DFT results

* an O vacancy with added N near the interface of amorphous Al2O3 on amorphous InGaZnO4, 2.5 Å into the amorphous InGaZnO4 from interface 2: r2SCAN meta-GGA (remark: one site in one model; a metastable level in HSE06; the glass itself may hold the carrier; includes a wider rearrangement of the stack; the same calculation in HSE06 missed its lab check) +2/+1 trap level above the valence band edge of amorphous InGaZnO₄ 1.24 eV, +1/0 trap level above the valence band edge of amorphous InGaZnO₄ 1.48 eV, 0/-1 trap level above the valence band edge of amorphous InGaZnO₄ 0.55 eV